DFT results

At the r²SCAN+rVV10 level, AsSb [R3m] shows a ratio of absorption cross-section to particle volume for a small sphere suspended in water at wavelengths of 400 to 700 nm of 7.2 μm²/μm³ and a ratio of absorption cross-section to particle volume for a small sphere suspended in water at wavelengths of 700 to 1350 nm of 2.5 μm²/μm³. According to r2SCAN, Au3RbTl4 [P4/mmm] has a ratio of absorption cross-section to particle volume for a small sphere suspended in water at wavelengths of 400 to 700 nm of 20 μm²/μm³ and a ratio of absorption cross-section to particle volume for a small sphere suspended in water at wavelengths of 700 to 1350 nm of 7.2 μm²/μm³. According to r2SCAN, Bi2Pd3Sb [Cmcm] has a ratio of absorption cross-section to particle volume for a small sphere suspended in water at wavelengths of 400 to 700 nm of 20 μm²/μm³ and a ratio of absorption cross-section to particle volume for a small sphere suspended in water at wavelengths of 700 to 1350 nm of 2.7 μm²/μm³. At the r2SCAN level, AlLi2Pt [F-43m] shows a ratio of absorption cross-section to particle volume for a small sphere suspended in water at wavelengths of 400 to 700 nm of 35 μm²/μm³ and a ratio of absorption cross-section to particle volume for a small sphere suspended in water at wavelengths of 700 to 1350 nm of 2.1 μm²/μm³. According to r2SCAN, Al3BaPt2 [Cmcm] has a ratio of absorption cross-section to particle volume for a small sphere suspended in water at wavelengths of 400 to 700 nm of 18 μm²/μm³ and a ratio of absorption cross-section to particle volume for a small sphere suspended in water at wavelengths of 700 to 1350 nm of 6.3 μm²/μm³. According to r2SCAN, Ni3Pt4Zn [I4/mmm] has a ratio of absorption cross-section to particle volume for a small sphere suspended in water at wavelengths of 400 to 700 nm of 14 μm²/μm³ and a ratio of absorption cross-section to particle volume for a small sphere suspended in water at wavelengths of 700 to 1350 nm of 3.6 μm²/μm³. At the r2SCAN level, InSr8 [I4/mmm] shows a ratio of absorption cross-section to particle volume for a small sphere suspended in water at wavelengths of 400 to 700 nm of 51 μm²/μm³ and a ratio of absorption cross-section to particle volume for a small sphere suspended in water at wavelengths of 700 to 1350 nm of 8.2 μm²/μm³. At the r2SCAN level, Ga3Sn2 [R-3m] shows a ratio of absorption cross-section to particle volume for a small sphere suspended in water at wavelengths of 400 to 700 nm of 3.2 μm²/μm³ and a ratio of absorption cross-section to particle volume for a small sphere suspended in water at wavelengths of 700 to 1350 nm of 1.1 μm²/μm³. According to r2SCAN, MgRh4Sn6 [I-42m] has a ratio of absorption cross-section to particle volume for a small sphere suspended in water at wavelengths of 400 to 700 nm of 10 μm²/μm³ and a ratio of absorption cross-section to particle volume for a small sphere suspended in water at wavelengths of 700 to 1350 nm of 5.4 μm²/μm³. At the r2SCAN level, Nb4AuC2Sb [P-6m2] shows a ratio of absorption cross-section to particle volume for a small sphere suspended in water at wavelengths of 400 to 700 nm of 13 μm²/μm³ and a ratio of absorption cross-section to particle volume for a small sphere suspended in water at wavelengths of 700 to 1350 nm of 3.9 μm²/μm³. At the r2SCAN level, NiSbZr [Pnma] shows a ratio of absorption cross-section to particle volume for a small sphere suspended in water at wavelengths of 400 to 700 nm of 14 μm²/μm³ and a ratio of absorption cross-section to particle volume for a small sphere suspended in water at wavelengths of 700 to 1350 nm of 5.5 μm²/μm³. According to r2SCAN, V4WZr [F-43m] has a ratio of absorption cross-section to particle volume for a small sphere suspended in water at wavelengths of 400 to 700 nm of 9.9 μm²/μm³ and a ratio of absorption cross-section to particle volume for a small sphere suspended in water at wavelengths of 700 to 1350 nm of 3.1 μm²/μm³.